At the r2SCAN+rVV10 on rev-vdW-DF2 geometries level, an ordered monolayer of the thiol C12H26S (R-SH → RS* + ½ H2, R = dodecyl) on clean NiAl(110) surface (1-molecule cell, 4.33 molecules/nm²) (remark: not checked against measurements) shows a reaction energy per molecule (from the uncoated surface and the gas, negative if favourable) of -2.14 eV and a work function of the uncoated surface of 4.90 eV. At the rev-vdW-DF2 level, an ordered monolayer of the phosphonic acid C10H6F17O3P (R-PO(OH)2 → RPO3H* + ½ H2, R = 1H,1H,2H,2H-perfluorodecyl) on clean Ni(111) single-crystal surface (1-molecule cell, 3.21 molecules/nm²) (remark: this kind of calculation missed its lab check) shows a monolayer thickness (from the uncoated surface's top atom to the molecules', not counting H) of 13.8 Å. According to r2SCAN+rVV10, the reaction Si-N + HBr → Si-Br + H-N of one molecule with one Si-N bond in SiBCN (amorphous, 8 at% H, model formula Si₂₈B₂₄N₅₄C₈H₁₀) (at one 1.76 Å bond picked for a low transition state, with the attacked Si bonded to 4 N, and the leaving N to 1 H and 2 Si at angles of 123° and 123° to the bond, before the molecule comes) (remark: the glass is a bond-switching model) has a Bader charge of the attacked Si of 3.05 e and a Bader charge of the leaving N of -1.98 e. According to r2SCAN+rVV10, the etch step *Pd + *Cl → PdCl(g) (the Pd is an adatom, and takes Cl from the terrace) on Pd(111) with 1.0 Cl per nm² on its terrace (1.05 nm² cell) (remark: not checked against measurements; r2SCAN+rVV10's magnetism here may be an artefact; the saddle may be that of another motion) has an activation barrier of 0.12 eV and a reverse barrier (from the adsorbed products) of 0.08 eV. At the r2SCAN on r2SCAN+rVV10 geometries level, a C atom (in a molecule with no bond to the surface; bonded to 3 H and C; one of 3 alike) of intact adsorbed tBuNH2 on α-cristobalite SiO2(101) with 4.9 single silanols per nm² (coverage 0.61 per nm²) shows a Bader charge of C (ground state) of 0.02 e, a Bader charge of C (with the core hole, counting its charge) of -1.08 e, an adsorbate's gain of Bader electrons with the core hole (which overstates the charge transfer) of 0.06 and a range of the initial-state C 1s shifts over the like atoms (highest less lowest) of 0.18 eV. At the HISS level, V_Si near the interface of SiO₂ on the polar faces of 4H-SiC, model 4 (4H-SiC(0001̄)/SiO₂, C face, interface 2, 1.3 Å inside the SiC, site coordination 4 C) (remark: one site in one model; a metastable level in HSE06; the defect moves or rebonds away from this site; includes a wider rearrangement of the stack; its rebonding leaves an atom further out short of a bond; not converged with the cell's size; the same calculation in HSE06 missed its lab check) shows a transition level above valence band of 4H-SiC (+1/0) of 3.00 eV. According to HSE06 on r2SCAN geometries, a Zn atom (bonded to 4 O; 3.33 Å from the defect) at interstitial H (charge -1; as a hydroxyl; nearest metals Zn at 2.5 Å, In at 2.5 Å, Zn at 2.6 Å, In at 2.7 Å and Zn at 2.7 Å) in a-In-Zn-O (cation ratio In:Zn = 1:3) (remark: such values missed their lab check; a learned potential made the glass; it may ionize in a larger cell; metals trap two of the electrons, and in HSE06 such forms are almost never as stable as charge +1) has a quadrupole coupling C_Q of ⁶⁷Zn of 20.4 MHz. According to r2SCAN+rVV10//rev-vdW-DF2, the reaction Hf(CH3O)(MeCp)2(CH3)* → Hf(CH3O)(MeCp)2* + CH3* on Si-terminated HfSi(210) (axes b < c < a) (remark: the same calculation in rev-vdW-DF2 missed its lab check) has an activation barrier from the adsorbed reactant of 0.65 eV and an energy of the transition state relative to the gas-phase reactant of -1.43 eV. According to PBEsol ΔSCF on r2SCAN+rVV10 geometries, a C atom (in C4H13N2Si; bonded to 3 H and N; one of 4 alike) of the adsorbed product of the step N-H* + SiH(NMe2)3 → N-SiH(NMe2)2* + HNMe2 on AlN(101̄0) with coadsorbed NH₂ and H, one on each first-layer Al and N atom, respectively (adsorbate coverage of 1.08 per nm²) (remark: its lab check passed, but had no case like this; the product may have lower forms) has a core-level C 1s binding energy (from the vacuum level of the adsorbate-free surface, calibrated to one measured line) of 290.06 eV. At the DFT-r2SCAN level, an O atom (bonded to 1 In and 2 Ga; 3.48 Å from the defect) at an O vacancy (charge +2; the missing O was bonded to 3 Ga; nearest metals Ga at 1.7 Å, Ga at 2.1 Å, Ga at 2.2 Å, Ga at 2.5 Å and Ga at 3.3 Å) in a-In-Ga-O (cation ratio In:Ga = 1:5) (remark: not checked against measurements; a learned potential made the glass; without the cell's charged background, about 0.2 eV higher per unit of positive charge; with the core hole its sign may differ) shows an initial-state O 1s binding-energy shift (relative to its element's mean in the defect-free film) of 0.29 eV and an initial-state O 1s binding-energy shift (relative to the same atom without the defect) of -0.28 eV. At the r2SCAN with a full core hole level, an O atom (of a hydroxyl; neighbours Ga at 1.84 Å (which has 4 O), Zn at 2.02 Å (5 O); H at 0.983 Å; 0.98 Å from the defect) at interstitial H (charge +1; as a hydroxyl; nearest metals Ga at 2.4 Å, Zn at 2.5 Å, In at 2.9 Å, Zn at 3.0 Å and Ga at 3.3 Å) in amorphous InGaZnO₄ generated with a cooling rate of 3 K/ps (broadening = 1 eV, energy calibrated to expt. ZnO peak) (remark: not checked against measurements; a learned potential made the glass) shows a peak cross-section of the O K-edge absorption (1st of 2 peaks) of 1.40 Mb and a peak cross-section of the O K-edge absorption (2nd of 2 peaks) of 0.52 Mb. According to rev-vdW-DF2, C–O bond scission in CO* to give C* and O* on Mo(110) at a precoverage of 8.9 Cl/nm² (in-plane cell area 1.12 nm²) (remark: this method missed its lab check on clean surfaces' barriers; the surface itself rearranges; the layer rearranges into a higher form than its reference, and a lower one may exist; the barrier may be too high, as the path starts above the reactants' lowest state) has a reverse activation barrier from the separately adsorbed products of 2.79 eV. According to DLPNO-CCSD(T)/CBS//B3LYP-D4 plus ωB97M-V/SMD solvation, Si-H bond scission in SiH₂(SiH₃)-H by HF plus H₃O⁺ in aqueous solution (model of silicon) (extra explicit H2O: 3, etchant: 1 mol/L, preassociated, pathway: direct, no adduct) (remark: this method missed its lab check) has a Gibbs energy of the reactant complex relative to the separated reactants (25 °C) of 34.8 kJ/mol, a Gibbs energy of the transition state relative to the separated reactants (Si-F forms, Si-H breaks and 3 H transfers, 25 °C) of 108.9 kJ/mol and a Gibbs energy of the product complex relative to the separated reactants (25 °C) of -45.3 kJ/mol. At the PW6B95-D3(BJ)//ωB97X-D3(BJ) level, the complex of InH₃ with AlH₂Cl formed when InH₂Cl and AlH₃ exchange ligands in the gas phase (calculated as a singlet) (remark: not checked against measurements) shows an enthalpy at 298 K relative to the separated reactants of -147.4 kJ/mol. At the optB86b-vdW on r2SCAN geometries level, vacancy-mediated rhodium diffusion in diniobium nitride (Nb₂N) (space group P3̄1m) (substituting for Nb, as a complex with a vacant Nb site) (remark: not checked against measurements) shows a solute-vacancy binding energy (positive if they attract) of 0.49 eV. At the r2SCAN+rVV10 level, a C atom (in C2H6InO; bonded to 3 H and O) of the adsorbed product of the step O-InMe2* + H2O2 → O-InMe(OMe)* + H2O (earlier: InMe3 binds at O-H and loses Me as CH4) on hydroxyl-terminated bixbyite In₂O₃(111) with 3.4 bridging OH groups per square nanometer (adsorbate coverage of 0.56 per nm²) (remark: the product may have lower forms) shows a bond length C-H of 1.10 Å, a bond length C-O of 1.42 Å and a height above the adsorbate-free surface's top heavy atom of 2.5 Å.